DFT results

Crystal; Space group; System; Theory; Remark; Result
H-transfer step from adsorbed CHC(O)O to the Mo(321) surface, CHC(O)O* → CC(O)O* + H*; -; -; optB88-vdW//rev-vdW-DF2; not checked against measurements; reaction energy with each species adsorbed separately -0.54 eV
cadmium-doped tetragonal ZrO2 (space group P42/nmc) with Cd on 3.12% of its cation sites and compensating vacancies on 1.56% of its O sites; -; cell and ions relaxed to zero stress, single Zr31CdO63 SQS cell; r2SCAN+rVV10; -; "effective coordination of Cd atoms 6.3; mean interatomic distance from Cd to its bonded neighbors 2.298 Å; effective coordination of Zr atoms 6.7; mean interatomic distance from Zr to its bonded neighbors 2.154 Å; effective coordination of O atoms 3.4; mean interatomic distance from O to its bonded neighbors 2.157 Å"
the reaction Ni(CH2CHCH2)(CH2CHCH)* → Ni(CH2CHCH2)* + CH2CHCH* on Ni/Si-terminated NiSi(111); -; -; harmonic transition-state theory on RPBE//rev-vdW-DF2; -; "log10(kf/s⁻¹) at 200 °C 12.0; log10(kf/s⁻¹) at 300 °C 12.1; log10(kf/s⁻¹) at 400 °C 12.1; log10(k_rev/s⁻¹) at 300 °C, per site at unit coverages 7.8"
surface of amorphous InGaZnO4, initially clean, with HF adsorbed at an areal density of 7.7 nm⁻²; -; reaction HF(g) → HF(surface, split or whole), 1.16 nm² supercell; HSE06//r2SCAN+rVV10; "not checked against measurements; a rebuilt layer, which a real surface needn't reach; one patch of a glass that a learned potential made"; "coverage-averaged reaction energy, 0 → this coverage -1.37 eV; average reaction energy from 6.0 per nm² to this coverage -1.02 eV"
amorphous phase of In-Ga-Zn-O with 1:1:2 cation stoichiometry; -; "O atom (bonded to 1 In and 2 Ga; 2.67 Å from the defect) at an O vacancy holding one H (charge -1; as H on metal; the missing O was bonded to 2 Ga and 1 Zn; nearest metals In at 1.8 Å, Zn at 2.1 Å, Ga at 2.7 Å, In at 3.0 Å and Ga at 3.1 Å)"; r²SCAN; "not checked against measurements; a learned potential made the glass; it may ionize in a larger cell; metals trap two of the electrons, and in HSE06 such forms are almost never as stable as charge +1; without the cell's charged background, about 0.2 eV higher per unit of positive charge; with the core hole its sign may differ"; "O 1s BE shift (initial state only) vs. mean O BE of the defect-free film -0.19 eV; O 1s binding energy shift in the initial-state approximation, relative to the same atom without the defect 0.10 eV"
amorphous SiO2 with 4.1 OH/nm²; -; "HfCl4 adsorbed on a full inhibitor layer of butyl(dimethylamino)dimethylsilane (bound by SiMe2(nBu)(NMe2) + H* → SiC6H15* + C2H7N; 2.1 per nm²), less one molecule per cell,, surface cell area 1.45 nm²"; transition-state theory on ωB97M-V//r2SCAN+rVV10; "not checked against measurements; one patch of a glass that a learned potential made; the slab has a lower form; with estimated vibrations"; "Arrhenius desorption activation energy of the intact molecule at 250 °C 1.03 eV; log10 k_des (k_des in s⁻¹) for desorption of the intact molecule at 150 °C 5.5; log10 k_des (k_des in s⁻¹) for desorption of the intact molecule at 250 °C 7.9; log10 k_des (k_des in s⁻¹) for desorption of the intact molecule at 350 °C 9.5"
intermediate in the aqueous cleavage of the Si-C bond of Si(OH)3-C(SiH3)3 (a cluster model of SiC or SiCO) by F⁻; -; "3 further explicit waters, etchant at 1 mol/L, associative path; at this point: adduct"; B3LYP-D4/C-PCM; -; "Si-C bond distance (bond to the leaving group) 1.912 Å; Si–F distance to the incoming group 1.782 Å; angle between the newly formed bond and the leaving-group bond 91 degrees"
amorphous phase of In-Ga-Zn-O with 1:2:1 cation stoichiometry; -; "O atom (neighbours Ga at 1.86 Å (which has 4 O), Ga at 1.92 Å (4 O), Zn at 2.15 Å (4 O), In at 2.39 Å (5 O); 3.26 Å from the defect) at an O vacancy (charge +1; the missing O was bonded to 1 In, 1 Ga and 1 Zn; nearest metals Ga at 1.9 Å, Zn at 2.0 Å, In at 2.6 Å, In at 3.1 Å and Ga at 3.4 Å)"; HSE06 on r2SCAN geometries; "not checked against measurements; a learned potential made the glass; this form is never the stable one in HSE06"; "¹⁷O a_iso -66.8 MHz; principal ¹⁷O HFCC (smallest in magnitude) -57.9 MHz; principal ¹⁷O HFCC (middle in magnitude) -58.0 MHz; oxygen-17 principal hyperfine parameter A of largest magnitude -84.4 MHz"
yttrium-doped wurtzite GaN (33.3% of cation sites); -; (0001) thin film under -3% biaxial strain, one quasirandom Ga32Y16N48 supercell; LDA; not checked against measurements; "static dielectric constant in the c-plane, strain-clamped 11.96; static dielectric constant along c at fixed strain 13.61"
SO2 adsorbed on the clean C54 TiSi2(001) surface; -; intact molecule, surface coverage 0.64 nm^-2; rev-vdW-DF2; "the thin slab distorts; the surface is metastable, as it has a lower form; at best metastable, as a reacted form is lower in r2SCAN+rVV10"; shortest adsorbate–surface O–Ti distance 2.03 Å
F-43m GaAs containing 3.4×10²⁰ cm⁻³ of Si_As defects (1.56% of As sites); -; periodic dopants in charge state q = 0, undoped lattice parameters from r2SCAN, w/o SOC; TASK on r2SCAN geometries; not checked against measurements; penetration of the Fermi level into the valence band of the impurity-free host with as many holes in a uniform negative background 0.151 eV
OH-terminated m-HfO2(-111) (terminal OH: 2.3 nm⁻², bridging OH: 2.3 nm⁻²); -; "Mo atom (in Cl3MoO; bonded to O and 3 Cl, and to 2 O of the surface) of the adsorbed product of the step O-H* + MoOCl4 → O-MoOCl3* + HCl, surface coverage 0.76 nm⁻²"; r2SCAN ΔSCF on r2SCAN+rVV10 geometries; "its lab check passed, but had no case like this; its calibration, in a metal, may not carry over; the product may have lower forms; less sure, as electrons probably drifted into a level that the hole pulls down; functionals disagree widely; less sure for a transition metal in a compound"; BE(Mo 3d5/2) relative to E_vac of the surface prior to adsorption (single-line experimental calibration) 237.51 eV
amorphous Ga-Zn oxide (Ga:Zn = 1:1); -; O atom (bonded to 2 Ga and 1 Zn at 1.85 to 2.03 Å), defect-free, quenched sample 1; LAK on r2SCAN geometries; "such values missed their lab check; a learned potential made the glass"; C_Q (e²qQ/h) of ¹⁷O 6.31 MHz
CoSi2; Fm-3m; fluorite-type structure, in hydrostatic tension; r²SCAN; -; lowest phonon frequency at 12% mean linear strain (small-supercell wavevectors, translational modes excluded, negative if imaginary) 1.19 THz
gas-phase dissociation VMe4 → VMe3 + CH3; -; -; ωB97M-V//ωB97X-D3(BJ); not checked against measurements; bond dissociation energy D_0 2.14 eV
β-gallium(III) oxide; -; -; HSE06 (partly with r2SCAN force constants); -; "highest phonon frequency ν_max 24.1 THz; orientation-averaged P-wave velocity VP 7.16 km s⁻¹"
AlMe2(OiPr) adsorbed on fluorinated α-Al2O3(0001), with 15.3 bridging F per nm²; -; intact molecule, surface coverage 0.73 nm^-2; r2SCAN+rVV10; "not checked against measurements; counts from the monomer, though the vapour can be largely dimers"; binding energy to the surface (negative if bound) -0.53 eV
the gas-phase dissociative electron attachment e⁻ + SnMe(OH) → Sn(OH) + CH3⁻; -; -; B2GP-PLYP-D3(BJ)//ωB97X-D3(BJ); not checked against measurements; thermochemical reaction threshold ΔE(0 K) 2.46 eV
amorphous In-Ga-Zn oxide (In:Ga:Zn = 5:1:6); -; "O atom (bonded to 1 In and 3 Zn; 3.09 Å from the defect) at an O vacancy (charge +2; the missing O was bonded to 1 In and 3 Zn; nearest metals Zn at 1.8 Å, Zn at 2.4 Å, Zn at 2.5 Å, Zn at 2.9 Å and In at 3.2 Å)"; LAK on r2SCAN geometries; "such values missed their lab check; a learned potential made the glass"; C_Q (e²qQ/h) of ¹⁷O -2.73 MHz
reaction NH2* + O* → NH* + OH* on Ru/Si-terminated CsCl-type RuSi(110); -; -; harmonic transition-state theory on optB88-vdW//rev-vdW-DF2; "the same calculation in rev-vdW-DF2 missed its lab check on barriers; a lower minimum lies just before the saddle"; "200 °C forward rate constant per site at unit coverages, log10(k/s⁻¹) 5.8; 300 °C forward rate constant per site at unit coverages, log10(k/s⁻¹) 7.0; 400 °C forward rate constant per site at unit coverages, log10(k/s⁻¹) 7.9"
octafluorocyclobutane adsorbed on amorphous Si3N4 with 4.3 NH2 and 4.3 NH per nm²; -; intact molecule, surface coverage 0.86 nm^-2; r2SCAN+rVV10; "not checked against measurements; one small patch, and a learned potential made the glass; the surface is metastable, as it has a lower form"; binding energy to the surface (negative if bound) -0.55 eV
cubic carbon; Fd-3m, #227; Br_C, Δμi = 0 for all elements, relative to the elemental phases; HSE06; not checked against measurements; "defect formation energy E^f for a mid-gap Fermi level 18.33 eV; equilibrium charge state for a mid-gap Fermi level 1 e; formation energy (charge +3, Fermi level at VBM) 13.78 eV; formation energy (charge +2, Fermi level at VBM) 14.17 eV; formation energy (charge +1, Fermi level at VBM) 15.68 eV; formation energy (charge 0, Fermi level at VBM) 18.71 eV"
gaseous IrCp(CO); -; name: carbonyl(cyclopentadienyl)iridium; B2GP-PLYP-D3(BJ)//ωB97X-D3(BJ); "the singlet is spin-contaminated, so the true gap may differ much; a ground state's spin is unsure"; ΔE(triplet → singlet) excluding zero-point energy 0.03 eV
S in place of one W atom in the top plane of the W(100) surface; -; S relaxes off the site; r2SCAN+rVV10 on rescaled rev-vdW-DF2 geometries; "the same calculation in rev-vdW-DF2 missed its lab check on pure metals; metastable, as the impurity lies over 1 eV lower away from the site"; "E_sub (S from H2S(g) − H2(g), W to W(s)) -1.97 eV; E_seg (vs. equivalent site 4.6 Å deep, negative when this site is preferred) -5.19 eV"
Σ5 (310)[001] symmetric tilt CSL boundary in L1₂ Al3Sc with Sc substituted by Ru; -; solute on the most highly compressed Sc site, 1.06 nm² of boundary per solute atom; r²SCAN; not checked against measurements; impurity segregation energy with respect to a substitutional lattice site in bulk Al3Sc (negative if bound) -0.17 eV
Si–N bond cleavage by aqueous HF2⁻ in the silicon nitride cluster model Si(NHSiH3)(NH2)2-NH2; -; associative pathway, 3 additional explicit waters, etchant concentration 1 mol/L; B3LYP-D4/C-PCM; "this method missed its lab check; ωB97M-V's Si-N barriers are far below those from measured etch rates"; G(top) − G(bottom) at 25 °C for the two points that set the ωB97M-V barrier 36.3 kJ/mol
surface reaction SiC(a) → C(a) + Si(a) on the Ru(0001) facet; -; -; harmonic transition-state theory on rev-vdW-DF2; this method missed its lab check on barriers; "log10(kf/s⁻¹) at 200 °C 8.9; log10(kf/s⁻¹) at 300 °C 9.6; log10(kf/s⁻¹) at 400 °C 10.0; log10(k_rev/s⁻¹) at 300 °C, per site at unit coverages 7.2"
clean Ru(0001) vs. hydroxylated m-ZrO2(-111) with 4.5 bridging OH/nm²; -; "initial uptake of tricarbonyl(trimethylenemethane)ruthenium after the inhibitor butylphosphonic acid (100 Pa; a full layer wherever it stays), 10 Pa precursor partial pressure"; transition-state theory on optB88-vdW//r2SCAN+rVV10 (no better than guessing on published processes); "r2SCAN+rVV10 missed its lab check on sticking probabilities; first steps on ideal surfaces, not a film's selectivity; this approach missed its lab check on selectivity; uptake on Ru(0001) is rough; uptake on ZrO2 is rough"; "orders of magnitude by which uptake on Ru(0001) is faster than on ZrO2 at 150 °C -39.7; orders of magnitude by which uptake on Ru(0001) is faster than on ZrO2 at 250 °C -32.5"
electron-attachment-induced CO loss from gas-phase MnH(CO) giving MnH⁻; -; -; CCSD(T)//ωB97X-D3(BJ); "not checked against measurements; spin-contaminated"; thermochemical reaction threshold ΔE(0 K) -0.32 eV
magnesium oxide; -; O_i, most stable geometry for each charge state; DD-r2SCAN; not checked against measurements; "(1+/0) thermodynamic transition level above the valence band edge 1.51 eV; pressure coefficient of the (+1/0) transition level relative to the valence band maximum 1 meV/GPa; pressure coefficient of the (+1/0) transition level relative to the conduction band, as depth below the CBM 63 meV/GPa"
silicon; -; Ge_Si-F_i pair, charge -1, atom: Ge with 4 Si at 2.40 to 2.48 Å, part of the defect; PBEsol ΔSCF on r2SCAN geometries; "such values missed their lab check; one k-point can split like atoms by about 0.3 eV"; ΔEB(Ge 2p) relative to Ge_Si (q = 0) -0.56 eV
hexagonal zinc oxide; P6_3mc, #186; slip by 1/3[1-100] on the (0001) plane, glide set, 3% tensile strain normal to the slip plane, including the work done against the constant normal stress; PBEsol on r2SCAN geometries; not checked against measurements; "unstable stacking-fault energy, relaxed only along the normal 804 mJ/m²; GSFE at full slip (normal relaxation only) 43.3 mJ/m²"